First-principles data

When a sheet of PVC2 is calculated with optB88-vdW (remark: doubtful), the electron affinity is 6.12 eV.
We ran DFT (PBE) on TaWS3Se in P3m1 and found that its density of states within about 0.4 eV of the Fermi level is 0.356 states/eV per atom.
We ran DFT-LDA on a free-standing 2D crystal of γ-GaSe (1L nanosheet) and found that its electron affinity is 4.23 eV. In the lab, GaSe (phase not stated) shows an electron affinity of 3.35 eV.
When the Va_Ge⁰ defect (site 2 of 2) in trigonal Ge3N4 in P31c (28-atom simulation cell) is calculated with r2SCAN meta-GGA, the mean outward shift of the defect site's first shell of neighbours is 0.064 Å and the largest shift of a host atom is 0.392 Å.
When orthorhombic HfTiNbN3(010) in Imm2 (thickness t = 4.4 Å) is calculated with DFT (PBE), the work function is 2.78 eV.
We ran SevenNet-0 (machine-learned potential) on trigonal Cu2InGaO4(11-20) in P-3m1 (thickness t = 4.8 Å) and found that its surface energy is 0.70 J/m2.
We ran DFT-LDA on the (010) surface of PdNiSi2 in P21/m (10.1 Å film) and found that its mean distance to the nearest neighbour is 2.270 Å, its distance between the film's outermost nuclei is 8.309 Å and its shortest distance between two atoms is 2.181 Å.
We ran DFT (PBEsol) on the (010) surface of Ta5NbC3N3 in Amm2 (9.1 Å film) and found that its surface energy is 3.61 J/m2.
We ran r2SCAN+D3(BJ)-ATM on the Va_In⁰ defect (site 2 of 3) in trigonal In3GaSe2S2 in P3m1 (referenced to the elemental phases, 32 atoms per supercell, biaxial ε∥ = +1.5% in (0001)) (remark: doubtful: it includes the strain energy of another functional's geometry) and found that its formation energy is 2.97 eV.
When HfZrO4 in Pc is calculated with DFT (PBE) (remark: doubtful: it includes the strain energy of another functional's geometry), the formation energy is -3.48 eV/atom.
We ran PBE+D3(BJ) on tetragonal HfSiTe in P4/nmm and found that its density of states within about 0.4 eV of the Fermi level is 0.197 states/eV per atom.
When orthorhombic YSc2N3 in Cmcm is calculated with r2SCAN meta-GGA, the volume is 12.5 Å³/atom.
We ran EAM (force field) on PtNi7 in C2/m and found that its bulk modulus is 199 GPa.
We ran SevenNet-0+D3(BJ) (machine-learned potential) on rhombohedral Al2O3(11-20) in R-3 (thickness t = 4.8 Å) and found that its surface energy is 1.74 J/m2. In experiments on Al2O3 (phase not stated), the mean surface energy is 0.905 J/m² (polycrystal).
We ran DFT (PBEsol) on the Va_N⁰ defect (site 6 of 8) in monoclinic GeSi2N4 in Pm (28-atom simulation cell) (remark: doubtful) and found that its net spin moment of the cell is 0.082 μB and its largest spin moment on one atom is 0.023 μB.
When tetragonal HfZrGe2O8 in P422 is calculated with DFT (PBE) (remark: doubtful), the electron effective mass is 1.25 m_e.
We ran revPBE on trigonal Rb2PdC2(11-20) in P-3m1 (thickness t = 10.7 Å) and found that its ionization potential is 2.17 eV.
When the Si_As defect in trigonal CaAs2O6 in P-31m (1 out of 6) is calculated with r2SCAN meta-GGA, the calculated widest gap near the Fermi level is 4.317 eV and the calculated gap between filled and empty levels is 0.000 eV.
When monoclinic WMo2Ge4Si2(001) in C2/m (thickness t = 12.5 Å) is calculated with DFT (PBEsol), the mean distance to the nearest neighbour is 2.592 Å, the distance between the film's outermost nuclei is 10.59 Å and the shortest distance between two atoms is 2.498 Å.
When TaV3P4 in Cm is calculated with DFT-LDA, the density of states within about 0.4 eV of the Fermi level is 0.363 states/eV per atom.
We ran DFT-LDA on tetragonal MgZnO2(110) in P4/mmm (thickness t = 12.7 Å) (remark: doubtful: it includes the strain energy of another functional's geometry) and found that its surface energy is 1.07 J/m2.
When orthorhombic Ba2SrHf2TiO9 in Cmmm is calculated with DFT (PBEsol), the electron effective mass is 0.73 m_e.
We ran PET-OMat-S+D3(BJ) (machine-learned potential) on β-Cu2HgI4(101) (thickness t = 16.7 Å) and found that its surface energy is 0.26 J/m2.
When a sheet of HfSSe in P-3m1 (1 layer) is calculated with DFT (PBEsol) (remark: doubtful), the electron affinity is 5.30 eV.